Simulation summary

Task: estimate the r²SCAN on PBEsol geometries result for randomly distributed Al_La substitutional defects in Al2La [Fd-3m, no. 227] (5.9 per 100 lattice sites, or 18% of the La sites).
Answer: approximate La share of the projected DOS at the Fermi level 66 % and approximate Al share of the projected DOS at the Fermi level 34 %

Q: What does r²SCAN on PBEsol geometries give for randomly distributed Zn_Si substitutional defects in titanium disilicide (TiSi2) [Fddd, no. 70] (11.9 per 100 lattice sites, or 18% of the Si sites)?
A: The approximate Ti share of the projected DOS at the Fermi level is 80 %, the approximate Si share of the projected DOS at the Fermi level is 13 % and the approximate Zn share of the projected DOS at the Fermi level is 8 %.

Q: What does r²SCAN on PBEsol geometries give for randomly distributed Ge_Ru substitutional defects in elemental ruthenium (Ru) [P6_3/mmc, no. 194] (12.0 per 100 lattice sites)?
A: The approximate Ru share of the projected DOS at the Fermi level is 98 % and the approximate Ge share of the projected DOS at the Fermi level is 2 %.

Q: What does r²SCAN on PBEsol geometries give for structurally amorphous W72N18O10 (melt-quenched) (remark: a learned potential made the glass)?
A: The approximate W contribution to the projected density of states at the Fermi level is 95 %, the approximate N contribution to the projected density of states at the Fermi level is 3 % and the approximate O contribution to the projected density of states at the Fermi level is 2 %.

Q: What does r²SCAN on PBEsol geometries give for randomly distributed Hf_Ir substitutional defects in iridium (Ir) [Fm-3m, no. 225] (2.9 per 100 lattice sites)?
A: The approximate Ir share of the projected DOS at the Fermi level is 99 % and the approximate Hf share of the projected DOS at the Fermi level is 1 %.

Q: What does r²SCAN on PBEsol geometries give for randomly placed Ge atoms on Al sites in Al3Sc [Pm-3m] (5.8 per 100 lattice sites, or 8% of the Al sites)?
A: The approximate Sc share of the projected DOS at the Fermi level is 64 %, the approximate Al share of the projected DOS at the Fermi level is 29 % and the approximate Ge share of the projected DOS at the Fermi level is 7 %.

Task: estimate the r²SCAN on PBEsol geometries result for randomly located nitrogen interstitial defects (N_i) in zirconium disilicide (ZrSi2) [Cmcm, no. 63] (5.9 per 100 lattice sites) (remark: the interstitials may not be on their most stable site).
Answer: approximate Zr share of the projected DOS at the Fermi level 62 %, approximate Si share of the projected DOS at the Fermi level 34 % and approximate N share of the projected DOS at the Fermi level 4 %

Q: What does DFT-PBEsol give for randomly located boron interstitial defects (B_i) in cobalt metal (Co) [P6_3/mmc, no. 194] (12.0 per 100 lattice sites, begun with parallel moments) (remark: from only two cells; many defects may have changed form on relaxing; a cell changed shape, which a film might not allow)?
A: The approximate Co share of the projected DOS at the Fermi level is 99 % and the approximate B share of the projected DOS at the Fermi level is 1 %.

Task: estimate the r²SCAN on PBEsol geometries result for randomly distributed S_Al substitutional defects in aluminium (Al) [Fm-3m, no. 225] (5.8 per 100 lattice sites) (remark: many defects may have changed form on relaxing).
Answer: approximate Al share of the projected DOS at the Fermi level 91 % and approximate S share of the projected DOS at the Fermi level 9 %

Q: What does r²SCAN on PBEsol geometries give for randomly placed As atoms on Cu sites in Cu [Fm-3m] (12.0 per 100 lattice sites)?
A: The approximate Cu share of the projected DOS at the Fermi level is 88 % and the approximate As share of the projected DOS at the Fermi level is 12 %.

Task: estimate the r²SCAN on PBEsol geometries result for randomly distributed S_Si substitutional defects in nickel monosilicide (NiSi) [Pnma, no. 62] (3.1 per 100 lattice sites, or 6% of the Si sites).
Answer: approximate Ni share of the projected DOS at the Fermi level 80 %, approximate Si share of the projected DOS at the Fermi level 17 % and approximate S share of the projected DOS at the Fermi level 3 %

Q: What does r²SCAN on PBEsol geometries give for randomly distributed Ni_Mo substitutional defects in molybdenum (Mo) [Im-3m, no. 229] (3.0 per 100 lattice sites)?
A: The approximate Mo share of the projected DOS at the Fermi level is 92 % and the approximate Ni share of the projected DOS at the Fermi level is 8 %.